DFT results

## potassium protactinium bromide KPaBr$_5$ [C2/c, #15]
r2SCAN+rVV10 results
n-type DOS effective mass: 13 m_e
conduction band effective density of states N$_c$ at 300 K: 1.2e+21 per cm³
energy distance to the next-lowest conduction band with the same spin orientation: 0.12 eV
DOS effective mass m*$_{DOS}$ (holes): 27 m_e
300 K effective density of valence-band states N$_V$: 3.5e+21 per cm³
ΔE to next VB (same spin): 1.99 eV

## EuPd2(SO4)4 [C2/m]
DFT-r2SCAN results
magnetic moment: 0.22 μB per atom

## lithium yttrium manganese selenide Li$_2$YMnSe$_4$ [P2/m, #10]
DFT-r2SCAN results
free-carrier plasma frequency: 1.84 eV
v$_F$,rms: 3.52 ×10⁵ m/s
bulk resistivity × electron mean free path: 53.7 ×10⁻¹⁶ Ω m²
plasma frequency along the direction where it is lowest: 1.50 eV
Drude plasma energy (maximum over directions): 2.05 eV
product of resistivity and electron mean free path along the most favourable axis: 42.2 ×10⁻¹⁶ Ω m²

## Ag$_2$AlTeSe$_4$ [P1, #1]
r2SCAN+rVV10 results
abs. cross section per particle volume (small sphere in water, 400–700 nm): 10 μm²/μm³
abs. cross section per particle volume (small sphere in water, 700–1350 nm): 5.8 μm²/μm³

## Zn$_2$Mn(PO$_4$)$_2$ [P$\bar{1}$, #2]
r2SCAN+U results
bulk modulus B$_0$: 90 GPa

## KH3Se2O6 [Pbcn]
r2SCAN+rVV10 results
effective mass of electrons along the crystallographic a axis: 1.1 m_e
m$_e$*[001]: 1.4 m_e
electron effective mass along the b axis: 1.8 m_e

## C$_{16}$H$_{18}$N$_2$O$_3$ [P2$_1$, #4]
r2SCAN+rVV10 results
Bader partial charge averaged over C sites: 0.24 e
Bader partial charge averaged over H sites: 0.13 e
Bader partial charge averaged over O sites: -1.21 e
Bader partial charge averaged over N sites: -1.32 e

## lithium gold oxide Li$_3$AuO$_2$ [P4$_2$/mnm, #136]
r2SCAN+SOC results
valence-band spin splitting: 0.00 meV
spin-splitting coefficient α$_{VB}$: 0.00 eV Å
CB spin splitting: 0.00 meV
spin-splitting parameter α of the conduction band: 0.00 eV Å

## C$_8$H$_{12}$Cl$_2$N$_4$Zn [P$\bar{1}$, #2]
r2SCAN+rVV10 results
energy separation between the two highest valence bands: 0.04 eV

## Cs$_2$NaSnOF$_5$ [I4mm, #107]
r2SCAN+SOC results
valence-band spin splitting: 0.00 meV
CB spin splitting: 0.00 meV

## Ca-Ni-Rh-Ga compound Ca$_2$Ni$_3$RhGa$_4$ [P$\bar{4}$m2, #115]
DFT-r2SCAN results
lightness (L*): 84
CIE 1976 a* coordinate: 0.00
CIELAB b* (+ yellow, − blue): 8
C*: 8

## Li$_2$FeV(P$_2$O$_7$)$_2$ [P1, #1]
r2SCAN+U results
energy above the convex hull: 0.0 meV/atom
density: 3.00 g/cc